First-principles data

Within r²SCAN, rhombohedral RuCo3Ag (R3m) is found to have a N(E) within ~0.2 eV of EF of 0.774 states/eV per atom, a spin polarization around the Fermi energy of -34.03 % and a largest local spin magnetic moment μ_spin of 2.024 μ_B.
hexagonal MnAl6Sn2 (P-62m) was studied in HSE, where its N(E) within ~0.2 eV of EF equals 0.273 states/eV per atom, its spin polarization around the Fermi energy equals -3.92 % and its largest local spin magnetic moment μ_spin equals 2.232 μ_B.
Within GGA-PBEsol, tetragonal SiGe4C3 (I-42m) (+4.5% biaxial strain in the (100) plane) is found to have a cell volume per atom of 15 Å^3/atom.
monoclinic K3Rb3H4F2 (C2) was studied in HISS, where its effective mass of electrons equals 0.63 m_0.
SrCaLa2Ag2Se6 (Pm) was studied in MACE-MPA-0 (machine-learned potential), where its lowest zone-centre optic mode frequency (negative when imaginary) equals 43.67 cm^-1.
Within MS0, orthorhombic CoNi3Al2 (Pmmm) (spins parallel) is found to have a total magnetic moment per atom of 0.4 μ_B/atom.
Within DFT-LDA, tetragonal Mo2Ru3 (I4/mmm) (remark: doubtful: it includes the strain energy of another functional's geometry) is found to have a formation enthalpy of 0.3 eV per atom.
monoclinic AsSF (P21) was studied in rVV10, where its mass density equals 3.581 g/cc, its average nearest-neighbor distance equals 1.992 Å, its lattice parameter a equals 4.197 Å, its b-axis lattice constant equals 5.439 Å, its unit-cell edge length c equals 5.462 Å and its ∠(a, c) of the conventional cell equals 110.4 degrees.
monoclinic Al3B3N5Sb (Cm) (at 2.5 GPa) was studied in PBEsol+D3(BJ) (remark: doubtful), where its N(E) within ~0.4 eV of EF equals 0.162 states/eV per atom.
Within GFN1-xTB (tight binding), trigonal Al2PAs (P-3m1) is found to have a lowest zone-centre optic mode frequency (negative when imaginary) of 36.59 cm^-1.
rhombohedral Li5HF4 (R-3m) (+4.5% biaxial strain in the (0001) plane) was studied in HSE06+BSE, where its binding energy of the lowest zero-momentum exciton equals 1.853 eV, its lowest optically allowed excitonic transition energy equals 5.020 eV and its refractive index at 589 nm including excitonic effects equals 1.605.
Within DFT-LDA, MoIrRh3Ni3 (P-4m2) is found to have a formation enthalpy of 0.0 eV per atom.